First-principles data

With PBEsol, we obtain for GaN: the GaN(10−10) surface with 2 N and 4 H added, structure 0ce133 an energy from the start of 0.51 eV.

Calculations on RhTaTe2 (space group P3m1, #156) with HSE06 yield a calculated least direct gap of 1.13 eV.

With r²SCAN, we obtain for the (100) surface of BaLuPt2 (space group P21/m) a surface energy of 0.52 J/m².

With r2SCAN+rVV10, we obtain for Cs2Cu(SH)S (space group C2/m) an energy of formation of -0.90 eV per atom.